{"compound": "gas-phase reaction GeF4(OMe2) → GeF4 + Me2O", "method": "r2SCAN-D4//PBE0-D3(BJ)", "remark": "not checked against measurements", "bond dissociation enthalpy at 298 K [kJ/mol]": 46.5}
{"compound": "gas-phase reaction Mn(tfac)2 → Mn(tfac) + tfac", "system": "tfac: trifluoroacetylacetonato", "method": "ωB97M-V//PBE0-D3(BJ)", "remark": "not checked against measurements", "bond dissociation enthalpy at 298 K [kJ/mol]": 460.4, "reaction Gibbs free energy at 298 K and 1 bar [kJ/mol]": 400, "reaction Gibbs free energy at 500 K and 1 bar [kJ/mol]": 356, "reaction Gibbs free energy at 700 K and 1 bar [kJ/mol]": 312}
{"compound": "gas-phase reaction BHEt2 → BHEt + Et", "method": "CCSD(T)//PBE0-D3(BJ)", "remark": "not checked against measurements", "bond dissociation enthalpy at 298 K [kJ/mol]": 418.0}
{"compound": "gas-phase reaction SiF3Cl → SiF2Cl + F", "method": "PBE0-D3(BJ)", "bond dissociation enthalpy at 298 K [kJ/mol]": 642.5, "entropy of reaction, ΔS_rxn (T = 298 K, P = 1 bar) [J/(mol K)]": 156}
{"compound": "gas-phase reaction Rh(thd)(CO)2 → Rh(CO)2 + thd", "system": "thd: 2,2,6,6-tetramethyl-3,5-heptanedionato", "method": "r2SCAN-D4//PBE0-D3(BJ)", "remark": "not checked against measurements", "bond dissociation enthalpy at 298 K [kJ/mol]": 419.7}
{"compound": "gas-phase reaction AlCpCl2 → AlCpCl + Cl", "method": "ωB97M-V//PBE0-D3(BJ)", "remark": "not checked against measurements", "bond dissociation enthalpy at 298 K [kJ/mol]": 480.7, "reaction Gibbs free energy at 298 K and 1 bar [kJ/mol]": 440, "reaction Gibbs free energy at 500 K and 1 bar [kJ/mol]": 412, "reaction Gibbs free energy at 700 K and 1 bar [kJ/mol]": 385}
{"compound": "the gas-phase reaction ZrCp2Et2 → ZrCp2Et + Et", "method": "ωB97M(2)//PBE0-D3(BJ)", "remark": "not checked against measurements", "bond dissociation enthalpy at 298 K [kJ/mol]": 227.7}
{"compound": "gas-phase reaction Sn(NH2)3(NMe2) → Sn(NH2)3 + NMe2", "method": "ωB97M(2)//PBE0-D3(BJ)", "remark": "not checked against measurements", "bond dissociation enthalpy at 298 K [kJ/mol]": 256.1}
{"compound": "the gas-phase reaction MgCl(NHMe) → MgCl + NHMe", "method": "ωB97M(2)//PBE0-D3(BJ)", "remark": "not checked against measurements", "bond dissociation enthalpy at 298 K [kJ/mol]": 297.7}
{"compound": "gas-phase reaction Si(SiH3)F3 → SiF3 + SiH3", "method": "CCSD(T)//PBE0-D3(BJ)", "bond dissociation enthalpy at 298 K [kJ/mol]": 345.3}
{"compound": "the gas-phase reaction AlH2(CF3) → AlH(CF3) + H", "method": "ωB97M(2)//PBE0-D3(BJ)", "remark": "not checked against measurements", "bond dissociation enthalpy at 298 K [kJ/mol]": 355.1}
{"compound": "gas-phase reaction Si(allyl)F3 → SiF3 + allyl", "method": "ωB97M(2)//PBE0-D3(BJ)", "remark": "not checked against measurements", "bond dissociation enthalpy at 298 K [kJ/mol]": 355.5}
{"compound": "gas-phase reaction AlCl2(NiPr2) → AlCl2 + NiPr2", "method": "CCSD(T)//PBE0-D3(BJ)", "remark": "not checked against measurements", "bond dissociation enthalpy at 298 K [kJ/mol]": 387.0}
{"compound": "gas-phase reaction AuMe3(NH3) → AuMe3 + NH3", "method": "ωB97M(2)//PBE0-D3(BJ)", "remark": "this method missed its lab check", "bond dissociation enthalpy at 298 K [kJ/mol]": 117.2}
{"compound": "the gas-phase reaction AlF3(SMe2) → AlF3 + Me2S", "method": "ωB97M-V//PBE0-D3(BJ)", "remark": "this method missed its lab check", "bond dissociation enthalpy at 298 K [kJ/mol]": 124.0, "reaction Gibbs free energy at 298 K and 1 bar [kJ/mol]": 80, "reaction Gibbs free energy at 500 K and 1 bar [kJ/mol]": 49, "reaction Gibbs free energy at 700 K and 1 bar [kJ/mol]": 19}
{"compound": "gas-phase reaction TiCpEt3 → TiCpEt2 + Et", "method": "r2SCAN-D4//PBE0-D3(BJ)", "bond dissociation enthalpy at 298 K [kJ/mol]": 198.7}
{"compound": "gas-phase reaction WOCl4(py) → WOCl4 + pyridine", "system": "py: pyridine", "method": "r2SCAN-D4//PBE0-D3(BJ)", "remark": "this method missed its lab check", "bond dissociation enthalpy at 298 K [kJ/mol]": 91.0}
{"compound": "gas-phase reaction Al(NMe2)(OH)2 → Al(OH)2 + NMe2", "method": "PBE0-D3(BJ)", "remark": "not checked against measurements", "bond dissociation enthalpy at 298 K [kJ/mol]": 363.1, "entropy of reaction, ΔS_rxn (T = 298 K, P = 1 bar) [J/(mol K)]": 179}
{"compound": "gas-phase reaction SnH2(C2H4) → SnH2 + C2H4", "method": "CCSD(T)//PBE0-D3(BJ)", "remark": "not checked against measurements", "bond dissociation enthalpy at 298 K [kJ/mol]": 50.4}
{"compound": "gas-phase reaction GaMe2(OAc) → GaMe2 + OAc", "method": "r2SCAN-D4//PBE0-D3(BJ)", "remark": "not checked against measurements", "bond dissociation enthalpy at 298 K [kJ/mol]": 454.4}
{"compound": "the gas-phase reaction ZnMe(OAc) → ZnMe + OAc", "method": "ωB97M(2)//PBE0-D3(BJ)", "remark": "not checked against measurements", "bond dissociation enthalpy at 298 K [kJ/mol]": 448.8}
{"compound": "gas-phase reaction BiH2(NiPr2) → BiH2 + NiPr2", "method": "r2SCAN-D4//PBE0-D3(BJ)", "remark": "not checked against measurements", "bond dissociation enthalpy at 298 K [kJ/mol]": 131.9}
{"compound": "gas-phase reaction BH3(AsH3) → BH3 + AsH3", "method": "CCSD(T)//PBE0-D3(BJ)", "bond dissociation enthalpy at 298 K [kJ/mol]": 60.1}
{"compound": "gas-phase reaction GaMe2(OEt) → GaMe(OEt) + Me", "method": "ωB97M-V//PBE0-D3(BJ)", "remark": "not checked against measurements", "bond dissociation enthalpy at 298 K [kJ/mol]": 314.7, "reaction Gibbs free energy at 298 K and 1 bar [kJ/mol]": 267, "reaction Gibbs free energy at 500 K and 1 bar [kJ/mol]": 233, "reaction Gibbs free energy at 700 K and 1 bar [kJ/mol]": 199}